Computed values

At the r2SCAN on HSE06 geometries level, a C-on-O substitution complexed with a C-on-O substitution in alpha-Al2O3 (charge +1, spin 1/2, about C1 symmetry, nucleus: Al with 5 O at 1.86 to 1.97 Å and 1 C at 2.04 Å, 2.78 Å from the atom with the most spin) (remark: the isotropic part lacks core polarization) shows a ²⁷Al Fermi contact coupling A_iso of 114 MHz and an axial part b of the aluminum-27 hyperfine interaction (A∥ = A_iso + 2b) of 7.61 MHz.

According to r2SCAN on HSE06 geometries, Mg on Al's site next to Zn on Al's site in wurtzite AlN (space group P63mc) (charge 0, spin 1, about Cs symmetry, nucleus: Al with 4 N at 1.88 to 1.89 Å, 1.88 Å from the atom with the most spin, mean of 2 alike) (remark: the isotropic part lacks core polarization) has a ²⁷Al Fermi contact coupling A_iso of -12.2 MHz and an axial part b of the aluminum-27 hyperfine interaction (A∥ = A_iso + 2b) of 0.55 MHz.